{"compound": "amorphous In-Ga-Zn oxide (In:Ga:Zn = 1:3:2)", "system": "O atom (neighbours Ga at 1.87 Å (which has 4 O), Ga at 1.88 Å (4 O), In at 2.16 Å (5 O); 2.72 Å from the defect) at an O vacancy (charge +2; the missing O was bonded to 2 In and 1 Ga; nearest metals In at 2.2 Å, Ga at 2.8 Å, In at 3.0 Å, Zn at 3.2 Å and Ga at 3.3 Å), 1 eV broadening, energy scale calibrated to ZnO's measured peak", "method": "r2SCAN with a full core hole", "remark": "such values missed their lab check; a learned potential made the glass", "onset of the O K-edge absorption (where the cross-section reaches 0.25 Mb) [eV]": 532.08, "centroid of the O K-edge absorption (over 528 to 548 eV) [eV]": 538.27, "peak energy of the O K-edge absorption (1st of 3 peaks) [eV]": 535.3, "peak energy of the O K-edge absorption (2nd of 3 peaks) [eV]": 538.0, "peak energy of the O K-edge absorption (3rd of 3 peaks) [eV]": 540.3}
{"compound": "Cd1 Te1", "system": "complex of interstitial H and interstitial H, charge 0, D2d symmetry, local vibrational mode: the 2nd highest of 5, mainly a rattling of the whole H2 molecule, 2-fold degenerate", "method": "DFT (r2SCAN)", "isotope shift of the harmonic wavenumber (D in place of H at both of the defect's H) [cm-1]": -139.5, "harmonic H/D wavenumber ratio (D in place of H at both of the defect's H)": 1.410}
{"compound": "SnSSe over ZrSe2 (Se, Sn and S planes from the bottom up) under AbC AbC-to-AbC BcA sliding", "system": "stacking sequence read from the bottom up, capital letters denote anions, lattice-matched by strain", "method": "optB86b-vdW", "remark": "not checked against measurements", "lattice constant [Å]": 3.757, "change in the electrostatic potential step (vacuum above minus below) [mV]": -82.3, "switchable 2D polarization (half the magnitude of the change in the vertical dipole per area) [pC/m]": 0.364}
{"compound": "elementary step CHC(O)CHC(O)O* + O* → CC(O)CHC(O)O* + OH* on Rh(100)", "method": "harmonic transition-state theory on rev-vdW-DF2", "remark": "this method missed its lab check on barriers", "log10 of the forward rate constant in s⁻¹ (200 °C, per site at unit coverages)": 2.3, "log10 of the forward rate constant in s⁻¹ (300 °C, per site at unit coverages)": 4.1, "log10 of the forward rate constant in s⁻¹ (400 °C, per site at unit coverages)": 5.4, "log10 of the backward rate constant in s⁻¹ (300 °C, per site at unit coverages)": 3.0}
{"compound": "surface reaction OH(ads) → H(ads) + O(ads) on Al-terminated Ni2Al3(10-11)", "method": "r2SCAN+rVV10//rev-vdW-DF2", "remark": "the same calculation in rev-vdW-DF2 missed its lab check", "activation barrier from the adsorbed reactant [eV]": 0.86}
{"compound": "gas-phase dissociative electron attachment e⁻ + Co(acac)(CO) → Co(CO)⁻ + acac", "system": "acac: acetylacetonato", "method": "B2GP-PLYP-D3(BJ)//ωB97X-D3(BJ)", "remark": "not checked against measurements", "thermochemical threshold energy at 0 K [eV]": 4.13}
{"compound": "2×1-reconstructed Si(100) slab with both atoms of every dimer singly H-terminated", "system": "C atom (in C9H17N2Zr; bonded to H, 2 C and Zr; one of 5 alike) of the adsorbed product of the step Si-H* + ZrCp(NMe2)3 → Si-Zr(C5H5)(NMe2)2* + HNMe2, surface coverage 0.85 nm⁻²", "method": "r2SCAN on r2SCAN+rVV10 geometries", "remark": "the product may have lower forms", "Bader charge of C (ground state) [e]": -0.17, "Bader charge of C (with the core hole, counting its charge) [e]": -1.30, "adsorbate's gain of Bader electrons with the core hole (which overstates the charge transfer)": 0.19, "range of the initial-state C 1s shifts over the like atoms (highest less lowest) [eV]": 0.15}
{"compound": "zinc-blende Si0.5Ge0.5", "system": "Au on the Si site, an ordered alloy, charge +1, spin 1, about C1 symmetry, nucleus: Si with 4 Ge at 2.39 to 2.40 Å, 3.96 Å from the atom with the most spin", "method": "hybrid DFT (HSE06)", "remark": "the ground state is unsure", "net spin on the atom (in its Voronoi cell) [electrons]": 0.039, "net s spin on the atom (in its PAW sphere) [electrons]": 0.001, "net p spin on the atom (in its PAW sphere) [electrons]": 0.011, "net d spin on the atom (in its PAW sphere) [electrons]": 0.003}
{"compound": "anatase TiO2 with 1 Pb for Ti and 2 Ta for Ti in 16 formula units", "system": "lowest arrangement found, stress-free, space group P1, the ideal anatase cell's axes a ≤ b", "method": "DFT (LDA)", "remark": "not checked against measurements; includes local shifts around the defects", "mean polar displacement of Ti along a [Å]": 0.016, "mean polar displacement of Ti along b [Å]": 0.003, "mean polar displacement of Ti along c [Å]": 0.002}
{"compound": "cubic SrTiO3 (Pm-3m) with F on 2.08% of the O sites (1.0×10²¹ cm⁻³)", "system": "periodic array of neutral dopants, at the undoped r2SCAN lattice, no spin-orbit coupling", "method": "LAK on r2SCAN geometries", "remark": "not checked against measurements; forms that distort the whole host were lower", "number of free electrons per dopant": 1}
{"compound": "monoclinic HfO2", "system": "complex of Si on the Hf site and C on the O site, oxygen site having 4 hafnium neighbours, mean distance 2.20 Å, excess of spin-up over spin-down worth 1 μB at charge +1 and 0 μB at charge 0", "method": "DFT (r2SCAN)", "remark": "it has rearranged away from the named sites; one charge is never the lowest (negative U); such values missed their lab check", "relaxation energy (charge +1, from the geometry of charge 0) [eV]": 1.17, "Huang Rhys factor (charge +1, from the geometry of charge 0)": 31, "effective phonon energy (charge +1, along the +1/0 configuration coordinate) [meV]": 33, "relaxation energy (charge 0, from the geometry of charge +1) [eV]": 1.10, "Huang Rhys factor (charge 0, from the geometry of charge +1)": 30, "effective phonon energy (charge 0, along the +1/0 configuration coordinate) [meV]": 30}
{"compound": "amorphous Ga-Zn oxide (Ga:Zn = 1:2)", "system": "H atom (neighbours Zn at 1.66 Å (which has 3 O), Zn at 1.69 Å (3 O); nearest O at 2.62 and 2.68 Å) at an O vacancy holding two H (charge 0; as two H on metals; the missing O was bonded to 1 Ga and 3 Zn; nearest metals Ga at 1.7 Å, Zn at 2.2 Å, Zn at 2.4 Å, Zn at 2.5 Å and Zn at 3.3 Å)", "method": "LAK on r2SCAN geometries", "remark": "such values missed their lab check, which had only other elements; a learned potential made the glass; includes a lasting rearrangement of the glass", "quadrupole coupling C_Q of ²H [MHz]": -0.045, "field-gradient asymmetry η": 0.79}
{"compound": "As1 Ga1", "system": "complex of a Ga vacancy and Mg on the Ga site, charge -2, atom: As with 3 Ga at 2.41 to 2.43 Å, 2.3 Å from the defect", "method": "DFT (r2SCAN)", "Bader charge of As (ground state) [e]": -0.57, "change in the Bader charge of As (from the perfect crystal) [e]": 0.10}
{"compound": "HfZrO4", "space_group": "Pc", "system": "Zn on Hf's site, polar orthorhombic phase, Hf and Zr in alternate (001) planes, charge -1, spin 1/2, about C1 symmetry, nucleus: O with 1 Zn at 2.09 Å, 1 Hf at 2.26 Å and 1 Zr at 2.28 Å, with the most spin", "method": "PBEsol on HSE06 geometries", "remark": "this charge is never the stable one", "isotropic ¹⁷O hyperfine coupling a [MHz]": -24.1, "axial ¹⁷O hyperfine coupling b (A∥ = a + 2b) [MHz]": -87.1, "quadrupole coupling eQVzz/h of ¹⁷O [MHz]": -8.81, "net spin on the atom (in its Voronoi cell) [electrons]": 0.592}
{"compound": "Ni(PF3)3 + CH3CH2I → Ni(C2H5)I(PF3)3 (gas phase, oxidative addition)", "method": "transition-state theory with Eckart tunneling on ωB97M-V//ωB97X-D3(BJ)", "remark": "this method missed its lab check on rates; may be far slower at low pressure; backside and radical paths weren't searched", "log10 of the reaction probability per collision (100 °C, high-pressure limit)": -14.9, "log10 of the reaction probability per collision (200 °C, high-pressure limit)": -13.1, "log10 of the reaction probability per collision (300 °C, high-pressure limit)": -11.9, "log10 of the reaction probability per collision (400 °C, high-pressure limit)": -11.0}
{"compound": "aqueous-phase scission of the germanium–oxygen bond in Ge(OH)3-OGe(OH)3 (a molecular model for GeO2) by H3PO4", "system": "microsolvated with 1 extra H2O, 1 mol·L⁻¹ etchant, associative (via adduct)", "method": "LC-ωPBE-D3(BJ)/SMD//B3LYP-D4", "remark": "this method missed its lab check", "Gibbs energy of the product complex relative to the separated reactants (25 °C) [kJ/mol]": 6.9}